Simulation summary

Q: What does DFT-LDA give for Pt<sub>2</sub>CoPdNi<sub>4</sub>Si<sub>4</sub> (Amm2) (under biaxial strain of +1% in the (001) plane)?
A: The calculated band gap is 0.00 eV.

Q: What does HSE06 hybrid DFT give for Li<sub>2</sub>PbSn (F-43m)?
A: The calculated band gap is 0.00 eV.

Q: What does HSEsol give for LuLiO2 (P63/mmc)?
A: The calculated band gap is 4.41 eV.

Q: What does HSE12s give for CuAlTe<sub>2</sub> (I-42d) (uniaxial ε_[100] = +1.6%, ε<sub>⊥</sub> = 0)?
A: The calculated band gap is 2.27 eV.
Experiment gives unstrained CuAlTe2 (I-42d) a band gap of 2.06 eV.

Q: What does HSE06+D3(BJ) give for CS<sub>2</sub> (Cmce) (at p = 3 GPa)?
A: The calculated band gap is 3.16 eV.

Task: estimate the SCAN result for Cr<sub>2</sub>Hf<sub>2</sub>C<sub>3</sub> (R3m) (under biaxial strain of +2% in the (10-10) plane).
Answer: calculated band gap 0.00 eV

Task: estimate the HSE06+D3 result for ordered In<sub>0.5</sub>Al<sub>0.5</sub>Cl<sub>3</sub> (C2) (under uniaxial strain of +1.5% in the [100] direction).
Answer: calculated band gap 5.25 eV

Q: What does HSE06 hybrid DFT give for Hf<sub>3</sub>Cu (P4/mmm)?
A: The calculated band gap is 0.00 eV.

Q: What does PBEsol+DMFT give for Ti<sub>2</sub>VIr<sub>2</sub>CoAl<sub>2</sub> (I222)?
A: The calculated band gap is 0.00 eV.

Task: estimate the DFT (PBEsol) result for KTaO<sub>3</sub> (Pnma) (at p = 3 GPa).
Answer: calculated band gap 2.14 eV
In experiments on KTaO3 (perovskite) at ambient pressure, the band gap is 3.5 eV (indirect).

Q: What does r2SCANh give for Sn<sub>2</sub>As<sub>2</sub>Te<sub>5</sub> (P-3m1) (under biaxial strain of -0.5% in the (0001) plane) (remark: doubtful)?
A: The calculated band gap is 0.43 eV.

Task: estimate the GFN1-xTB (tight binding) result for PtNb<sub>2</sub>S<sub>6</sub> (C2/m) (under biaxial strain of +1.2% in the (001) plane).
Answer: calculated band gap 0.00 eV

Q: What does rVV10 give for Pd<sub>2</sub>Se<sub>3</sub> (R-3m)?
A: The calculated band gap is 0.00 eV.

Task: estimate the RS-DDH result for C7H5Cl2NO2 (P-1) (on the lattice of C7H5Br2NO2).
Answer: calculated band gap 5.23 eV

Task: estimate the vdW-DF-cx result for Ag2HgGeSe2Te2 (P1) (P1 order with 50% unlike pairs).
Answer: calculated band gap 0.00 eV

Q: What does N12 give for BaSrMgH<sub>6</sub> (P3m1)?
A: The calculated band gap is 2.80 eV.